Simulation summary

bare ruthenium(0001), reaction Hf(MeCp)2Me2 → Hf(MeCp)Me2* + MeCp* (Hf(MeCp)2Me2 = dimethylbis(methylcyclopentadienyl)hafnium) at a full inhibitor layer of butanethiol (bound by BuSH → C4H9S* + ½ H2; 5.7 per nm²), 1.57 nm² cell | optB88-vdW//r2SCAN+rVV10 (remark: not checked against measurements; a surface atom is drawn up, over an unknown barrier; the top may be a constrained point on the way into the layer) | E_TS − E(separated reactants) 6.58 eV | shift of the transition-state energy by the inhibitor, inhibited less uninhibited surface, each at its best site 8.60 eV
bare TiN(100) surface, reaction [C6H5N]H* + TiBr4 → [C6H5N]TiBr3* + HBr at a full inhibitor layer of aniline (bound by aniline → C6H6N* + ½ H2; 4.5 per nm²), less one molecule per cell,, 1.78 nm² cell | rev-vdW-DF2//r2SCAN+rVV10 (remark: not checked against measurements; from a constrained structure, not a true saddle; the top may be a constrained point on the way into the layer) | E_TS − E(separated reactants) 0.12 eV
amorphous HfO2 with 6.7 OH per nm², reaction O-H* + Hf(NMe2)4 → O-Hf(NMe2)3* + HNMe2 (Hf(NMe2)4 = tetrakis(dimethylamido)hafnium) at a full inhibitor layer of phenylphosphonic acid (bound by PhPO3H2 + OH* → PC6H5O3* + H* + H2O; 3.3 per nm²), 1.19 nm² cell | rev-vdW-DF2//r2SCAN+rVV10 (remark: not checked against measurements; a lower path may exist; one patch of a glass that a learned potential made) | E_TS − E(separated reactants) 1.87 eV | activation barrier from the adsorbed state 2.70 eV | shift of the transition-state energy by the inhibitor, inhibited less uninhibited surface, each at its best site 3.54 eV
bare Cu(111), reaction C2H2N3* + H2O → triazole + OH* at a full inhibitor layer of 1,2,4-triazole (bound by triazole → C2H2N3* + ½ H2; 5.4 per nm²), 1.48 nm² cell | RPBE//r2SCAN+rVV10 (remark: r2SCAN+rVV10 missed its lab check on layers' densities and losses; from a constrained structure, not a true saddle) | E_TS − E(separated reactants) 0.72 eV
bare tungsten(110), reaction Hf(MeCp)2Me2 → C14H19Hf* + H* (by C-H scission; Hf(MeCp)2Me2 = dimethylbis(methylcyclopentadienyl)hafnium) at a full inhibitor layer of bis(dimethylamino)dimethylsilane (bound by SiMe2(NMe2)2 → SiC4H12N* + C2H6N*; 1.3 per nm²), less one molecule per cell,, 1.48 nm² cell | r2SCAN+rVV10 (remark: not checked against measurements; a higher saddle may lie on the way) | E_TS − E(separated reactants) -1.71 eV | activation barrier from the adsorbed state 0.23 eV | shift of the transition-state energy by the inhibitor, inhibited less uninhibited surface, each at its best site 0.88 eV
amorphous SiO2 after drying, with exposed, strained Si and a free OH coverage of 1.4 per nm², reaction [C4H9S]* + Ru(tmm)(CO)3 → [C4H9S]Ru(tmm)(CO)2* + CO (Ru(tmm)(CO)3 = tricarbonyl(trimethylenemethane)ruthenium) at a full inhibitor layer of butanethiol (bound by BuSH → C4H9S* + H*; 0.7 per nm²), 1.45 nm² cell | HSE06-D3(BJ)//r2SCAN+rVV10 (remark: not checked against measurements; an unconfirmed saddle; one patch of a glass that a learned potential made; the slab has a lower form) | E_TS − E(separated reactants) 1.11 eV